{"formula": "fluorinated bixbyite In2O3(111), with 3.4 bridging F per nm², after replacing 2.3 O per nm² by 2 F each", "case": "removal of one surface atom as InF3(g), surface area of 1.78 nm² per cell", "xc": "rev-vdW-DF2//r2SCAN+rVV10", "remark": "not checked against measurements; a rebuilt layer, which a real surface needn't reach; an upper bound", "lowest-energy removal cost among the sites examined, any ligands taken off the surface [eV]": 4.85}
{"formula": "adsorbate-free Mo (110) facet", "case": "surface Mo atom (bonded to 10 Mo, and to Cl of the adsorbate; 0.1 Å above the adsorbate-free surface's top heavy atom; one of 8 alike) beside the adsorbed product of the step TiCl2* → TiCl* + Cl* (earlier: TiCl4 dissociates at its bond to Cl, then the fragment gives Cl to the face), at a coverage of 0.89/nm²", "xc": "r2SCAN+rVV10", "remark": "the product may have lower forms", "shortest Mo–Mo bond length [Å]": 2.61, "longest Mo–Mo bond [Å]": 3.18, "bond length between surface Mo and adsorbate Cl [Å]": 2.50}
{"formula": "the gas-phase ion-pair formation e⁻ + SnF4(OH2) → SnF4⁻ + H2O⁺ + e⁻", "xc": "r2SCAN-D4//ωB97X-D3(BJ)", "remark": "not checked against measurements", "reaction threshold energy from thermochemistry at 0 K [eV]": 10.57}
{"formula": "amorphous SiCN:H with a hydrogen content of 39 at.% (simulation cell Si36N22C28H54)", "case": "reaction Si-H + H2 → Si-H + H2 of one molecule with one Si-H bond, one site selected for low final-state energy, d(Si–H) = 1.46 Å, attacked Si with 1 H and 3 N neighbors, leaving H with 1 Si", "xc": "r2SCAN+rVV10", "remark": "barely checked against measurements; the glass is a bond-switching model; other bonds change too; probably about 0.2 eV too low, to judge by coupled cluster on molecules", "transition state energy E_TS (referenced to the free gas and pristine glass) [eV]": 2.97, "activation energy E_a from the lowest-energy pre-reaction state at the bond [eV]": 2.99}